Task: estimate the DFT (PBEsol) result for Ru4Hf3Si (Im-3m).
Answer: density of states within about 0.4 eV of the Fermi level 0.173 states/eV per atom, shear modulus (Hill average) 114.2 GPa, Young's modulus (Hill average) 293.7 GPa, highest zone-centre vibration of the computed cell 236.0 cm⁻¹, energy of mixing from RuSi and RuHf in the Pm-3m structure -3.708 meV/atom and Poisson's ratio (Hill average) 0.286

Q: What does MS-B86bl give for MgHfAs2 (#12)?
A: The density of states within about 0.4 eV of the Fermi level is 0.184 states/eV per atom.

Task: estimate the r2SCAN+SOC result for β-brass (ZnCu) (Pm-3m).
Answer: density of states within about 0.4 eV of the Fermi level 0.229 states/eV per atom

Q: What does DFT (r2SCAN) give for Ni5AuPd2 (#65)?
A: The density of states within about 0.4 eV of the Fermi level is 1.052 states/eV per atom, the spin polarisation near the Fermi level is -71.89 %, the highest zone-centre vibration of the computed cell is 261.5 cm⁻¹, the largest spin moment on one atom is 0.899 μB and the energy of mixing from Ni3Pd and Au3Pd in the I4/mmm structure is 57.80 meV/atom.

Q: What does optPBE-vdW give for Ba2Ga3Si (#191) ((11-20) biaxial strain, ε = -1%)?
A: The density of states within about 0.4 eV of the Fermi level is 0.493 states/eV per atom, the energy relative to the unstrained cell is 1.728 meV/atom and the mean in-plane stress, positive in tension is -0.971 GPa.

Q: What does r2SCAN+D3(BJ)-ATM give for Hf2ZrTe4SSe (#8)?
A: The density of states within about 0.4 eV of the Fermi level is 0.191 states/eV per atom and the energy of mixing from Hf2ZrS5Se and Hf2ZrTe5Se in the Cm structure is 10.18 meV/atom.

Task: estimate the rMS-RPBEl result for Ti2RuZn (P4/mmm).
Answer: density of states within about 0.4 eV of the Fermi level 0.518 states/eV per atom

Task: estimate the vdW-DF-C09 result for Sc9HfZr2 (#71).
Answer: density of states within about 0.4 eV of the Fermi level 1.561 states/eV per atom

Task: estimate the optB88-vdW result for Cd2Pd3Si (#166).
Answer: density of states within about 0.4 eV of the Fermi level 0.296 states/eV per atom

Q: What does optB88-vdW give for NbGeSe (#129) (remark: doubtful: the cells may differ in a second way, such as a distortion that only some of them made, so their differences needn't come from the stated change)?
A: The density of states within about 0.4 eV of the Fermi level is 0.548 states/eV per atom.

Q: What does hybrid DFT (HSE06) give for HfVN2 (#174)?
A: The density of states within about 0.4 eV of the Fermi level is 0.490 states/eV per atom.

Q: What does optB88-vdW give for Zr3Te2 (#139)?
A: The density of states within about 0.4 eV of the Fermi level is 0.702 states/eV per atom.